bare amorphous InGaZnO4, Cl atom (bonded to Ga) of intact adsorbed GaCl3, coverage 0.86 per nm²; r2SCAN+rVV10 (remark: one small patch, and a learned potential made the glass; partly dissociated, with a bond stretched by over 18%); bond length Cl-Ga: 2.15 Å; height above the adsorbate-free surface's top heavy atom: 1.2 Å